Calculated properties

- fcc Cu Σ3(112)[1-10] symmetrical tilt grain boundary with Au solute, substituting for Cu on the boundary plane, one solute atom per 0.63 nm²: DFT (r2SCAN) (remark: this method missed its lab check) segregation energy from a substitutional site in bulk Cu (negative if bound) -0.11 eV